Computed values

amorphous InGaZnO₄ cooled from the melt at 270 K/ps, O atom (of a hydroxyl; neighbours In at 2.15 Å (which has 5 O), In at 2.19 Å (6 O); H at 0.972 Å; 0.97 Å from the defect) at interstitial H (charge +1; as a hydroxyl; nearest metals Zn at 2.6 Å, In at 2.6 Å, In at 2.7 Å, Ga at 3.4 Å and Ga at 3.4 Å), 1 eV line broadening, absolute energy scale set by the measured peak of ZnO; LAK with a full core hole on r2SCAN geometries (remark: such values missed their lab check; a learned potential made the glass); X-ray absorption onset E_onset at the O K edge (0.25 Mb criterion) 533.44 eV; normalized first moment of the O K-edge XAS spectrum over 528–548 eV 538.88 eV; O K-edge XAS peak position (1st of 3 peaks) 535.3 eV; O K-edge absorption peak energy (2nd of 3 peaks) 537.8 eV; O K-edge absorption peak energy (3rd of 3 peaks) 540.8 eV
amorphous In-Ga-O with In:Ga = 1:1, O atom (neighbours Ga at 1.90 Å (which has 4 O), Ga at 1.93 Å (4 O), Ga at 1.98 Å (5 O); 2.38 Å from the defect) at an O vacancy (charge 0; the missing O was bonded to 3 Ga; nearest metals Ga at 1.5 Å, Ga at 1.6 Å, Ga at 2.4 Å, In at 3.4 Å and Ga at 3.4 Å), 1 eV line broadening, absolute energy scale set by the measured peak of ZnO; LAK with a full core hole on r2SCAN geometries (remark: such values missed their lab check; a learned potential made the glass); X-ray absorption onset E_onset at the O K edge (0.25 Mb criterion) 532.53 eV; normalized first moment of the O K-edge XAS spectrum over 528–548 eV 538.39 eV; O K-edge XAS peak position (only peak) 535.7 eV
amorphous multicomponent oxide with In, Ga and Zn cations in a mole ratio of 1:1:4, O atom (neighbours Zn at 1.84 Å (which has 3 O), Zn at 1.96 Å (5 O), In at 2.13 Å (5 O)), pristine, quenched model 5, 1 eV broadening, energies calibrated against the measured ZnO peak; r2SCAN with half a core hole (remark: such values missed their lab check; a learned potential made the glass); X-ray absorption onset E_onset at the O K edge (0.25 Mb criterion) 531.34 eV; normalized first moment of the O K-edge XAS spectrum over 528–548 eV 538.37 eV; O K-edge XAS peak position (1st of 3 peaks) 533.8 eV; O K-edge absorption peak energy (2nd of 3 peaks) 538.5 eV; O K-edge absorption peak energy (3rd of 3 peaks) 542.9 eV
amorphous multicomponent oxide with In, Ga and Zn cations in a mole ratio of 4:1:1, O atom (of those within 4 Å) whose 1s level changes most at an O vacancy (charge 0); r2SCAN with a full core hole (remark: such values missed their lab check; a learned potential made the glass; some sites may ionize in a larger cell; some sites aren't minima in HSE06; some sites include a lasting rearrangement of the glass); O K-edge XAS onset energy averaged over 25 sites (at a cross section of 0.25 Mb, broadened by 1 eV, aligned to the experimental ZnO peak) 531.50 eV; min E_onset of the O K edge (25 sites, σ_abs = 0.25 Mb, broadening 1 eV, aligned to exp. ZnO peak) 530.68 eV; highest O K-edge XAS onset energy among 25 sites (at a cross section of 0.25 Mb, broadened by 1 eV, aligned to the experimental ZnO peak) 532.39 eV; 1σ scatter of the O K-edge XAS onset over 25 sites 0.54 eV; mean O K-edge onset energy of the 4 sites coordinated by 2 In and 1 Ga (at a cross section of 0.25 Mb, 1 eV broadening, aligned to the experimental ZnO peak) 531.87 eV; mean O K-edge onset energy of the 3 sites coordinated by 2 In and 1 Zn (at a cross section of 0.25 Mb, 1 eV broadening, aligned to the experimental ZnO peak) 531.01 eV
amorphous Ga-Zn-O with Ga:Zn = 5:1, O atom (neighbours Ga at 1.79 Å (which has 4 O), Zn at 1.96 Å (4 O), Zn at 1.99 Å (4 O), Zn at 2.38 Å (5 O)), pristine, quenched model 6, 1 eV broadening, energies calibrated against the measured ZnO peak; LAK with a full core hole on r2SCAN geometries (remark: such values missed their lab check; a learned potential made the glass); X-ray absorption onset E_onset at the O K edge (0.25 Mb criterion) 532.09 eV; normalized first moment of the O K-edge XAS spectrum over 528–548 eV 538.45 eV; O K-edge XAS peak position (only peak) 535.0 eV
amorphous multicomponent oxide with In, Ga and Zn cations in a mole ratio of 2:1:3, O atom (neighbours Zn at 1.90 Å (which has 4 O), Ga at 1.92 Å (4 O), Zn at 1.96 Å (4 O), In at 2.27 Å (6 O); 2.8 Å from the defect) at an O vacancy (charge +2; the missing O was bonded to 2 In and 1 Zn; nearest metals Zn at 2.4 Å, Zn at 2.6 Å, In at 2.7 Å, In at 3.0 Å and In at 3.1 Å), 1 eV line broadening, absolute energy scale set by the measured peak of ZnO; r2SCAN with a full core hole (remark: such values missed their lab check; a learned potential made the glass); X-ray absorption onset E_onset at the O K edge (0.25 Mb criterion) 532.21 eV; normalized first moment of the O K-edge XAS spectrum over 528–548 eV 538.70 eV; O K-edge XAS peak position (1st of 3 peaks) 535.0 eV; O K-edge absorption peak energy (2nd of 3 peaks) 537.3 eV; O K-edge absorption peak energy (3rd of 3 peaks) 545.6 eV
amorphous In-Ga oxide (In:Ga = 1:5), O atom (neighbours Ga at 1.85 Å (which has 5 O), Ga at 1.87 Å (4 O), Ga at 1.98 Å (5 O)), defect-free, quenched sample 5, 1 eV broadening, energy scale calibrated to ZnO's measured peak; r2SCAN with half a core hole (remark: such values missed their lab check; a learned potential made the glass); X-ray absorption onset E_onset at the O K edge (0.25 Mb criterion) 532.69 eV; normalized first moment of the O K-edge XAS spectrum over 528–548 eV 539.51 eV; O K-edge XAS peak position (1st of 2 peaks) 535.3 eV; O K-edge absorption peak energy (2nd of 2 peaks) 541.2 eV
amorphous multicomponent oxide with In, Ga and Zn cations in a mole ratio of 5:1:6, O atom (neighbours In at 2.05 Å (which has 5 O), In at 2.07 Å (6 O), In at 2.08 Å (5 O)), pristine, quenched model 5, 1 eV broadening, energies calibrated against the measured ZnO peak; r2SCAN with a full core hole (remark: such values missed their lab check; a learned potential made the glass); X-ray absorption onset E_onset at the O K edge (0.25 Mb criterion) 531.37 eV; normalized first moment of the O K-edge XAS spectrum over 528–548 eV 538.34 eV; O K-edge XAS peak position (1st of 4 peaks) 533.1 eV; O K-edge absorption peak energy (2nd of 4 peaks) 535.1 eV; O K-edge absorption peak energy (3rd of 4 peaks) 537.8 eV; O K-edge XAS peak position (4th of 4 peaks) 540.1 eV
amorphous multicomponent oxide with In, Ga and Zn cations in a mole ratio of 1:3:2, O atom (neighbours Ga at 1.80 Å (which has 5 O), Zn at 2.00 Å (5 O), In at 2.12 Å (5 O); 3.04 Å from the defect) at an O vacancy (charge +2; the missing O was bonded to 2 Ga and 1 Zn; nearest metals Ga at 1.9 Å, Zn at 2.1 Å, Ga at 2.6 Å, Ga at 3.2 Å and Zn at 3.3 Å), 1 eV line broadening, absolute energy scale set by the measured peak of ZnO; LAK with a full core hole on r2SCAN geometries (remark: such values missed their lab check; a learned potential made the glass); X-ray absorption onset E_onset at the O K edge (0.25 Mb criterion) 531.45 eV; normalized first moment of the O K-edge XAS spectrum over 528–548 eV 538.34 eV; O K-edge XAS peak position (1st of 2 peaks) 535.1 eV; O K-edge absorption peak energy (2nd of 2 peaks) 539.3 eV
amorphous In-Zn-O with In:Zn = 1:3, O atom (neighbours Zn at 1.89 Å (which has 3 O), Zn at 2.07 Å (4 O), In at 2.17 Å (6 O), In at 2.26 Å (5 O); 2.56 Å from the defect) at an O vacancy (charge +2; the missing O was bonded to 1 In and 3 Zn; nearest metals Zn at 2.2 Å, Zn at 2.2 Å, In at 2.6 Å, Zn at 2.6 Å and Zn at 3.5 Å), 1 eV line broadening, absolute energy scale set by the measured peak of ZnO; r2SCAN with a full core hole (remark: such values missed their lab check; a learned potential made the glass); X-ray absorption onset E_onset at the O K edge (0.25 Mb criterion) 531.64 eV; normalized first moment of the O K-edge XAS spectrum over 528–548 eV 538.32 eV; O K-edge XAS peak position (1st of 3 peaks) 533.4 eV; O K-edge absorption peak energy (2nd of 3 peaks) 538.2 eV; O K-edge absorption peak energy (3rd of 3 peaks) 543.9 eV
amorphous Ga-Zn-O with Ga:Zn = 2:1, O atom (neighbours Ga at 1.90 Å (which has 4 O), Ga at 1.91 Å (4 O), Ga at 1.92 Å (4 O)), pristine, quenched model 7, 1 eV broadening, energies calibrated against the measured ZnO peak; LAK with a full core hole on r2SCAN geometries (remark: such values missed their lab check; a learned potential made the glass); X-ray absorption onset E_onset at the O K edge (0.25 Mb criterion) 533.08 eV; normalized first moment of the O K-edge XAS spectrum over 528–548 eV 538.38 eV; O K-edge XAS peak position (1st of 2 peaks) 534.6 eV; O K-edge absorption peak energy (2nd of 2 peaks) 542.6 eV
amorphous In-Ga-O with In:Ga = 2:1, O atom (of a hydroxyl; neighbours Ga at 1.99 Å (which has 5 O), Ga at 2.01 Å (6 O), In at 2.31 Å (6 O); H at 1.022 Å; 1.02 Å from the defect) at interstitial H (charge +1; as a hydroxyl; nearest metals Ga at 2.4 Å, Ga at 2.4 Å, Ga at 2.4 Å, In at 2.8 Å and In at 2.9 Å), 1 eV line broadening, absolute energy scale set by the measured peak of ZnO; r2SCAN with a full core hole (remark: such values missed their lab check; a learned potential made the glass); X-ray absorption onset E_onset at the O K edge (0.25 Mb criterion) 533.53 eV; normalized first moment of the O K-edge XAS spectrum over 528–548 eV 540.15 eV; O K-edge XAS peak position (1st of 2 peaks) 535.0 eV; O K-edge absorption peak energy (2nd of 2 peaks) 540.8 eV
amorphous multicomponent oxide with In, Ga and Zn cations in a mole ratio of 3:1:1, O atom (of a hydroxyl; neighbours In at 2.23 Å (which has 6 O), In at 2.24 Å (6 O), Zn at 2.34 Å (6 O); H at 0.974 Å; 0.97 Å from the defect) at interstitial H (charge +1; as a hydroxyl; nearest metals In at 2.4 Å, Zn at 2.5 Å, Zn at 2.6 Å, In at 2.6 Å and In at 2.6 Å), 1 eV line broadening, absolute energy scale set by the measured peak of ZnO; LAK with a full core hole on r2SCAN geometries (remark: such values missed their lab check; a learned potential made the glass); X-ray absorption onset E_onset at the O K edge (0.25 Mb criterion) 533.16 eV; normalized first moment of the O K-edge XAS spectrum over 528–548 eV 539.30 eV; O K-edge XAS peak position (1st of 2 peaks) 534.9 eV; O K-edge absorption peak energy (2nd of 2 peaks) 539.9 eV
amorphous multicomponent oxide with In, Ga and Zn cations in a mole ratio of 3:2:1, mean spectrum of 8 random O atoms, pristine, quenched model 3, 1 eV broadening, energies calibrated against the measured ZnO peak; r2SCAN with a full core hole (remark: such values missed their lab check; a learned potential made the glass); X-ray absorption onset E_onset at the O K edge (0.25 Mb criterion) 532.02 eV; normalized first moment of the O K-edge XAS spectrum over 528–548 eV 538.55 eV; O K-edge XAS peak position (only peak) 534.0 eV
amorphous In-Ga-Zn oxide (In:Ga:Zn = 2:1:1), O atom (neighbours Zn at 2.06 Å (which has 4 O), In at 2.16 Å (5 O), In at 2.20 Å (6 O), In at 2.22 Å (6 O)), defect-free, quenched sample 7, 1 eV broadening, energy scale calibrated to ZnO's measured peak; LAK with a full core hole on r2SCAN geometries (remark: such values missed their lab check; a learned potential made the glass); X-ray absorption onset E_onset at the O K edge (0.25 Mb criterion) 531.29 eV; normalized first moment of the O K-edge XAS spectrum over 528–548 eV 538.11 eV; O K-edge XAS peak position (1st of 3 peaks) 533.7 eV; O K-edge absorption peak energy (2nd of 3 peaks) 535.4 eV; O K-edge absorption peak energy (3rd of 3 peaks) 538.9 eV
amorphous form of In₂O₃, O atom (neighbours In at 2.05 Å (which has 6 O), In at 2.05 Å (5 O), In at 2.15 Å (6 O)), pristine, quenched model 6, 1 eV broadening, energies calibrated against the measured ZnO peak; r2SCAN with half a core hole (remark: such values missed their lab check; a learned potential made the glass); X-ray absorption onset E_onset at the O K edge (0.25 Mb criterion) 531.01 eV; normalized first moment of the O K-edge XAS spectrum over 528–548 eV 538.51 eV; O K-edge XAS peak position (1st of 3 peaks) 533.3 eV; O K-edge absorption peak energy (2nd of 3 peaks) 537.4 eV; O K-edge absorption peak energy (3rd of 3 peaks) 538.8 eV